Simulation summary

crystal, symmetry, system, theory, remark, result
4H-carborundum, "P63mc, #186", "F substituting for C, quasi-cubic C site, spin moment 1 μB in charge state +2 and 0 μB in charge state +1", HSE06 hybrid DFT, one charge is never the lowest (negative U); such energies were too low in their lab check, "vertical emission energy for recombination of a conduction band electron with the defect in charge state +2 1.40 eV; vertical optical ionization energy, hole to the valence band, initial charge state +2 1.74 eV"
monoclinic HfO2, P21/c, "Os on Hf's site, net spin 3 μB at charge +1 and 2 μB at charge 0", DD-r²SCAN, the host also self-traps holes; such values missed their lab check, "Eem for hole capture at q = 0 (vertical, if radiative) 2.22 eV; vertical optical ionization energy, hole to the valence band, initial charge state +1 3.97 eV"
elemental silicon, -, "Cu substitutional, total magnetization (μB): 0 for q = -1, 1 for q = -2", HISS, the spin is unsure; a lower electronic state was found; such values missed their lab check, "vertical emission energy for recombination of a conduction band electron with the defect in charge state -1 0.20 eV; vertical photoionisation energy for electron release from charge state -2 0.56 eV; Eem for hole capture at q = -2 (vertical, if radiative) 0.86 eV; vertical optical ionization energy, hole to the valence band, initial charge state -1 1.23 eV"
monoclinic zirconium oxide, "P21/c, #14", "Os substituting for Zr, total magnetization (μB): 2 for q = +2, 3 for q = +1", HSE06 hybrid DFT, a lower electronic state was found; such energies were too low in their lab check, vertical emission energy for recombination of a conduction band electron with the defect in charge state +2 2.13 eV; vertical photoionisation energy for electron release from charge state +1 5.10 eV